First-principles data

Within HSE06+D3, HfZrSeO5 (space group Pm, no. 6) is found to have a shortest distance from Hf to its first shell of neighbours of 2.136 Å and a longest distance from Hf to its first shell of neighbours of 2.193 Å.

HfZr2PdNi3Sb4 (space group Pm, no. 6) was studied in r2SCAN meta-GGA, where its shortest distance from Hf to its first shell of neighbours equals 2.710 Å and its longest distance from Hf to its first shell of neighbours equals 3.311 Å.

ordered Zr0.5Hf0.5S1.75Se0.25 (space group Cm, no. 8) was studied in HSE06 hybrid DFT, where its shortest distance from Hf to its first shell of neighbours equals 2.533 Å and its longest distance from Hf to its first shell of neighbours equals 2.674 Å.